First-principles data

yttrium bismuth selenide YBiSe in #129, (100) surface, thickness t = 6.3 Å by DFT-r2SCAN → surface energy 0.8 J m-2